Calculated properties

## wolframite InTaO4 in P2/c, Sn on In's site
r²SCAN with HSE06 band edges results
number of singly occupied orbitals in the +1 charge state: 0.00
number of singly occupied orbitals in the 0 charge state: 1
number of singly occupied orbitals in the -1 charge state: 0.00

## Sr2SnO4 in Cmce, Cl on O's site, site 8f at 0 0.16 0.05
r²SCAN with HSE06 band edges results
number of singly occupied orbitals in the +1 charge state: 0.00
number of singly occupied orbitals in the 0 charge state: 1
number of singly occupied orbitals in the -1 charge state: 0.00

## KS2O3 in Cc, N on O's site, site 4a at 0.12 0.06 0.44
r²SCAN with HSE06 band edges results
number of singly occupied orbitals in the +1 charge state: 0.00
number of singly occupied orbitals in the 0 charge state: 1
number of singly occupied orbitals in the -1 charge state: 0.00

## GaAlTe3 in Cc, No. 9, tellurium interstitial
r²SCAN+rVV10 with HSE06 band edges results
number of singly occupied orbitals in the +2 charge state: 0.00
number of singly occupied orbitals in the +1 charge state: 1
number of singly occupied orbitals in the 0 charge state: 0.00

## Bi2GeO5 in Cmc2_1, No. 36, aluminum substitutional on germanium
r²SCAN with HSE06 band edges results
number of singly occupied orbitals in the +3 charge state: 0.00
number of singly occupied orbitals in the +2 charge state: 1
number of singly occupied orbitals in the -1 charge state: 0.00

## monoclinic YNbO4, yttrium interstitial
r²SCAN with HSE06 band edges results
remark: further charges may be stable
number of singly occupied orbitals in the +3 charge state: 0.00
number of singly occupied orbitals in the +2 charge state: 1
number of singly occupied orbitals in the +1 charge state: 0.00
number of singly occupied orbitals in the 0 charge state: 1
number of singly occupied orbitals in the -2 charge state: 1
number of singly occupied orbitals in the -3 charge state: 0.00

## Hf2N2S in P-3m1, No. 164, missing sulfur atom
r²SCAN with HSE06 band edges results
remark: further charges may be stable
number of singly occupied orbitals in the +2 charge state: 0.00
number of singly occupied orbitals in the +1 charge state: 1
number of singly occupied orbitals in the 0 charge state: 0.00

## CuHg2AlS4 in I-4, No. 82, copper on the aluminum site
r²SCAN with HSE06 band edges results
number of singly occupied orbitals in the 0 charge state: 2
number of singly occupied orbitals in the -1 charge state: 1
number of singly occupied orbitals in the -2 charge state: 0.00

## Ba3Nb2O2(PO4)4 in P-1, No. 2, titanium substitutional on niobium
r²SCAN with HSE06 band edges results
number of singly occupied orbitals in the +1 charge state: 0.00
number of singly occupied orbitals in the 0 charge state: 1
number of singly occupied orbitals in the -1 charge state: 0.00

## monoclinic SrNb2O6, hydrogen interstitial
r²SCAN with HSE06 band edges results
remark: further charges may be stable
number of singly occupied orbitals in the +1 charge state: 0.00
number of singly occupied orbitals in the 0 charge state: 1

## Ag2GaAlS4 in I-4, No. 82, chromium substitutional on gallium
r²SCAN with HSE06 band edges results
number of singly occupied orbitals in the +1 charge state: 2
number of singly occupied orbitals in the 0 charge state: 3
number of singly occupied orbitals in the -1 charge state: 4

## CaAgSbTe3 in P2_1/m, No. 11, antimony on the calcium site
r²SCAN+rVV10 with HSE06 band edges results
number of singly occupied orbitals in the +1 charge state: 0.00
number of singly occupied orbitals in the 0 charge state: 1
number of singly occupied orbitals in the -1 charge state: 0.00

## Fr3Lu(PO4)2 in P-3m1, No. 164, zirconium substitutional on lutetium
r²SCAN with HSE06 band edges results
number of singly occupied orbitals in the +1 charge state: 0.00
number of singly occupied orbitals in the 0 charge state: 1

## InGaN2 in I-42d, No. 122, cerium substitutional on indium
r²SCAN with HSE06 band edges results
remark: further charges may be stable
number of singly occupied orbitals in the +1 charge state: 0.00
number of singly occupied orbitals in the 0 charge state: 1

## GaS in P-6m2, No. 187, arsenic substitutional on sulfur, 2i site at (2/3, 1/3, 0.15)
r²SCAN+rVV10 with HSE06 band edges results
number of singly occupied orbitals in the 0 charge state: 1
number of singly occupied orbitals in the -1 charge state: 0.00

## LiAl(NH2)4 in P21/c, Li vacancy
r²SCAN+rVV10 with HSE06 band edges results
remark: further charges may be stable
number of singly occupied orbitals in the 0 charge state: 1
number of singly occupied orbitals in the -1 charge state: 0.00